DFT results

Compound & Space group & Case & Functional & Result & experimental value \\
\hline
TiIn4Fe6MnO18 & P2_12_12 & - & r²SCAN+U & E(lowest collinear) − E(noncollinear) 9.0 meV per magnetic atom; frozen-geometry noncollinear (NCL) energy gain 7.0 meV per magnetic atom; E(lowest coplanar or collinear) − E(noncoplanar) 0.0 meV per magnetic atom; energy gain ΔE of the lowest spin order identified, collinear or noncollinear, vs. the candidate's own order 9.0 meV per magnetic atom; spin-spin angle θ_ij of the nearest noncollinear pair 102 deg; net magnetisation per magnetic atom with non-collinear spins allowed 0.39 Bohr magnetons & - \\
NiSb2 & Pa-3 & spin-paired calculation & r²SCAN+rVV10 & theoretical density 8.24 g/cm^3; cohesion energy 3.67 eV per atom; electronic density of states at the Fermi level N(E_F) 0.292 per eV per atom & NiSb2 (marcasite, Pnnm): density = 7.979 g/cm³ (298 K) \\
IrMgNaH6 & F-43m & start: r²SCAN & G0W0 from r²SCAN & G0W0-corrected r2SCAN minimum direct band gap 5.80 eV; direct QP gap minus fundamental QP gap (G_0W_0 from r2SCAN) 0.12 eV & - \\
Co8B & Fm-3m & - & r²SCAN & maximum local magnetic moment 2.16 Bohr magnetons; μ_0M_s 1.62 T; abs((N_↑ − N_↓)/(N_↑ + N_↓)) at E_F 49 %; magnetic energy difference ΔE = E_other − E_FM (lowest-energy other order) 180 meV per magnetic atom & - \\
Mo2SiO5 & I4_1/amd & - & HSE06 & theoretical smallest direct band-gap energy E_g,dir 2.37 eV; theoretical density 5.07 g/cm^3 & - \\
TiSbO2 & Pm & - & r²SCAN+U+rVV10 & enthalpy of formation -2.25 eV per atom & - \\
CrFe5C3 & P2/m & - & PBEsol & theoretical density 7.38 g/cm^3; E_hull (compound itself excluded from the hull) 31 meV/atom; electronic density of states at the Fermi level N(E_F) 0.90 per eV per atom & - \\
CrAlZn3N4 & P2_1/c & - & r²SCAN & theoretical density 5.71 g/cm^3; E_hull (compound itself excluded from the hull) 88 meV/atom; cohesion energy 3.91 eV per atom & - \\